Simulation summary

HSE06 hybrid DFT run on Ba2Pd4Sn3Bi (C222), Pb-for-Sn substitution (5-fold site), on 1 of 9 sublattice sites (remark: doubtful: it includes the strain energy of another functional's geometry) finished: substitution energy = 0.41 eV
r2SCAN meta-GGA run on PdAu4In2 (Cmmm), Ag substituting for In, 1 in 8 finished: substitution energy = 0.57 eV
rVV10 run on HfS3 (P21/m), Cu substituting for S (site 1 of 3), 1 in 24 finished: substitution energy = 1.10 eV
SevenNet-l3i5 (machine-learned potential) run on Nb2Fe3Co (R-3m), Pt substituting for Co, 1 in 4 finished: substitution energy = -0.32 eV
DFT-LDA run on Ba5Ga5Sn (P-6m2), Hf-for-Ba substitution (14-fold site), on 1 of 15 sublattice sites (remark: doubtful: it includes the strain energy of another functional's geometry) finished: substitution energy = 2.12 eV
DFT (PBEsol) run on Mg3RuPd2Sn3 (P-62m), Ge-for-Sn substitution, on 1 of 9 sublattice sites finished: substitution energy = 0.03 eV
PET-OMat-S (machine-learned potential) run on Mg3In2Ge3N8 (P-4), Na substituting for Mg (site 1 of 2), 1 in 6 finished: substitution energy = 2.80 eV
AM05 run on B5N3P2 (Imm2), Si substituting for B (next to 4 N), 1 in 35 (remark: doubtful: it includes the strain energy of another functional's geometry) finished: substitution energy = 1.71 eV
OFR2 run on gray As (R-3m), Si substituting for As, 1 in 54 (remark: doubtful: it includes the strain energy of another functional's geometry) finished: substitution energy = 0.03 eV
DFT (PBEsol) run on KAgSe (P4/nmm), Cd-for-Ag substitution, on 1 of 8 sublattice sites finished: substitution energy = 0.26 eV
BEEF-vdW run on TiOsRuSi (F-43m), Ga-for-Si substitution, on 1 of 8 sublattice sites finished: substitution energy = 0.80 eV
PET-OMat-S (machine-learned potential) run on In5N2As3 (Cm), Si-for-N substitution, on 1 of 6 sublattice sites finished: substitution energy = 0.49 eV
HSE06 hybrid DFT run on Ta6WMo5 (C2/m), Hf substituting for Mo (site 3 of 3), 1 in 10 (remark: doubtful: it includes the strain energy of another functional's geometry) finished: substitution energy = 1.02 eV
r²SCAN+D3(BJ) run on InPS2Se2 (P1), Sn-for-In substitution, on 1 of 6 sublattice sites (remark: doubtful) finished: substitution energy = 1.45 eV
r2SCAN meta-GGA run on SrPdIn4 (P21/m), Ag substituting for Pd, 1 in 4 (remark: doubtful) finished: substitution energy = 1.15 eV
r2SCAN meta-GGA run on Zr6InAl (P4/mmm), Pb-for-In substitution, on 1 of 4 sublattice sites finished: substitution energy = 0.29 eV
DFT (PBEsol) run on zircon-type lutetium vanadate (I4_1/amd), La-for-Lu substitution, on 1 of 6 sublattice sites finished: substitution energy = 0.22 eV
MACE-MPA-0 (machine-learned potential) run on MgCd3S3Se (P1), Cu-for-Cd substitution (next to 3 S and 1 Se), on 1 of 12 sublattice sites finished: substitution energy = 0.96 eV
rMS-RPBEl run on β-gallium monosulfide (P6_3/mmc), Ge-for-Ga substitution, on 1 of 16 sublattice sites (remark: doubtful: it includes the strain energy of another functional's geometry) finished: substitution energy = 1.97 eV
DFT-LDA run on Ga3AlN2As2 (P3m1), Si-for-As substitution (next to 1 Al and 3 Ga), on 1 of 8 sublattice sites (remark: doubtful: it includes the strain energy of another functional's geometry) finished: substitution energy = 0.83 eV
r2SCAN meta-GGA run on chalcopyrite AgInSe2 (I-42d), P substituting for In, 1 in 10 finished: substitution energy = 3.08 eV
r2SCAN meta-GGA run on α-titanium sesquioxide, Ir-for-Ti substitution, on 1 of 16 sublattice sites finished: substitution energy = 7.14 eV
r²SCAN+D3(BJ) run on gallium(II) iodide (GaI2) (C2/m), Zn-for-Ga substitution, on 1 of 8 sublattice sites (remark: doubtful: it includes the strain energy of another functional's geometry) finished: substitution energy = 0.77 eV
r2SCAN meta-GGA run on MgV2O4 (Imma), Al-for-Mg substitution, on 1 of 4 sublattice sites finished: substitution energy = -0.33 eV